Calculations on dhcp gold ([0001] axis strained uniaxially by -0.75%) with RPBE yield a mean Fermi velocity ⟨vF⟩ of 13.39 10⁵ m/s.

With PET-MAD-S 1.6 (machine-learned potential), we obtain for PbSr₃F₈ (C2/m, No. 12) (remark: without LO-TO splitting) a highest optical phonon frequency at Γ of 334 cm^-1.

With DFT (PBEsol), we obtain for Rb₄MoS₄ (P4̄3m, No. 215) an enthalpy of formation of -0.87 eV atom⁻¹.

With GLLB-SC, we obtain for InGaAl4Sb6 (P3m1) a directional harmonic mean hole mass ⟨1/mh*⟩⁻¹ of 0.190 m₀.